DFT results

At the DD-RSH-CAM with spin-orbit coupling level, cubic ordered Cd0.25Zn0.75Se (P-43m) shows a theoretical excess of the least direct gap over the band gap by DD-RSH-CAM of 0.00 eV.
According to r²SCAN, tetragonal HfMoN (P4/nmm) has an energy of formation of -1.28 eV per atom.